Crystal; Space group; Case; Theory; Remark; Result
InGaZnO₄ (R3m) containing 3.1×10²¹ cm⁻³ of Y_In defects (25% of In sites); -; layered Ga/Zn ordering, periodically repeated neutral impurities, r2SCAN lattice of the pure host crystal, spin-orbit coupling not included; r²SCAN; not checked against measurements; "theoretical Eg (undoped host) 1.748 eV; theoretical HOMO–LUMO gap of the doped supercell over the sampled k-points 2.066 eV"
hydroxylated monoclinic HfO₂ (1̄11) slab, 2.3 terminal OH and 2.3 bridging OH per nm², 3.1 OH per nm² replaced by Cl; -; lateral cell area of 1.31 nm²; r²SCAN+rVV10; -; "mean Bader charge before modification of surface Hf bonded to 1 Cl of the added atoms 2.72 e; mean atoms-in-molecules (AIM) Bader charge after the modification for surface Hf having 1 added Cl in its coordination shell 2.70 e; mean interatomic distance, prior to modification, along the Hf–O back bonds that stay intact, for surface Hf binding 1 added Cl 2.158 Å; mean d(Hf–O) of intact back bonds, post-modification, surface Hf with 1 added Cl 2.141 Å"
single Ti-for-Ru substitution 2.1 Å under the mixed Al–Ru termination of RuAl(110); -; -; rev-vdW-DF2; this method missed its lab check on pure metals; "substitutional formation energy E_form (Ti supplied by solid titanium, Ru removed to solid ruthenium) -1.09 eV; solute segregation energy (zero at the corresponding site 4.2 Å deep, negative where this site is more stable) -1.03 eV"
amorphous Al₂O₃ capacitor with W(110) electrodes and 6.2 excess O atoms per nm²; -; "W atom (bonded to 1 O at 2.06 Å and 10 W at 2.69 to 3.25 Å; bonded to the added O; 4.4 Å into the electrode from the electrode's outer plane) at interstitial O (3.3 Å into the electrode from the electrode's outer plane) in a stack"; LAK ΔSCF on r²SCAN geometries; "atoms' shifts narrowly missed their lab check; one small model of the interface; the stack has a lower, rebuilt form"; "W 4f7/2 XPS peak position in binding energy (EF = 0, calibrated to one measured peak) 31.40 eV; W 4f core-level shift relative to the mean binding energy inside the defect-free electrode 0.21 eV"
Si–O bond cleavage in Si(OH)₂F-OSiH₃ (a cluster model of SiO₂) by NH₂O⁻ in aqueous solution; -; with 3 extra explicit water molecules and 1 M etchant, via an associative route; ωB97M-V/SMD//B3LYP-D4; this method missed its lab check; "gas-phase electronic energy component of the Gibbs free energy of activation at 25 °C 56.5 kJ mol⁻¹; ΔΔG‡_solv (continuum model, 25 °C) 2.5 kJ mol⁻¹; vibrational zero-point term in the activation Gibbs energy at T = 25 °C -2.7 kJ mol⁻¹; thermal enthalpy term ΔH‡_therm of the Gibbs energy of activation at 25 °C -4.0 kJ mol⁻¹; entropic contribution (−TΔS‡) to the Gibbs free energy of activation at 25 °C 10.5 kJ mol⁻¹"
interstitially incorporated Cu in amorphous SiO₂; -; in the +1 charge state, mean over the most stable site of each cell; r²SCAN; "this method missed its lab check; a learned potential made the glass"; nearest-neighbor distance of Cu 1.91 Å
SiH₂Cl₂ on the clean Ti-terminated TiN(111) surface; -; 1.08 intact molecules per nm²; r²SCAN+rVV10; "the slab's magnetism is unchecked; the slab's magnetism is probably much exaggerated; at best metastable, as a reacted form is lower in r2SCAN+rVV10"; "shortest Si-Ti bond length between adsorbate and surface 2.47 Å; shortest Cl-Ti bond length between adsorbate and surface 2.45 Å; shortest H-Ti bond length between adsorbate and surface 1.84 Å; largest Si-Cl bond length change, adsorbed minus free molecule 0.311 Å; largest Si-H bond length change, adsorbed minus free molecule 0.220 Å"
TaP; #109; free-standing (001) slab, 1.14 nm thick,, thickness: 8 atomic layers, surfaces: nonequivalent, top termination: Ta; RPBE on rescaled r²SCAN geometries; functionals differ widely on its moments; Fermi-level DOS per atom 0.521 states/(eV atom)
C; Fd-3m; Tc on C's site, in its lowest form at each charge; r²SCAN; -; "relaxation volume for q = -1, EF at the VBM 13.6 Å^3; relaxation volume in charge state -1 with the Fermi level at the conduction band minimum 12.7 Å^3; slope of defect formation energy vs. (001) biaxial tensile strain, charge state -1, Fermi level at VBM -682 meV/%; strain derivative of the defect formation energy under uniaxial tension along [110], charge state -1, Fermi level at the VBM -336 meV/%"
amorphous InZnO_x (In/Zn = 1/1); -; "O atom (bonded to 2 In and 2 Zn; 2.90 Å from the defect) at an O vacancy (charge 0; the missing O was bonded to 3 In; nearest metals In at 1.8 Å, In at 1.9 Å, In at 2.7 Å, Zn at 3.0 Å and Zn at 3.3 Å)"; r²SCAN; "not checked against measurements; a learned potential made the glass; with the core hole its sign may differ"; "initial-state contribution to the O 1s binding energy shift from the average over O atoms in the defect-free film 0.28 eV; initial-state ΔBE(O 1s) vs. the same atom without the defect 0.00 eV"
NH-precovered Mo(110) (4.6 NH per nm²) with adsorbed Mo(CO)₆; -; simulation cell of 1.75 nm² in the surface plane; rev-vdW-DF2; -; "shortest molybdenum-molybdenum bond from adsorbate to surface 2.89 Å; minimum adsorbate–surface C–Mo distance 2.15 Å; minimum adsorbate–surface O–Mo distance 2.10 Å; maximum Mo-C bond length within the adsorbate 2.20 Å; maximum C-O bond length within the adsorbate 1.37 Å"
the reaction RhH(CO)* → RhH* + CO* on Rh(111); -; -; RPBE//rev-vdW-DF2; -; barrier height from the adsorbed reactant to the transition state 0.19 eV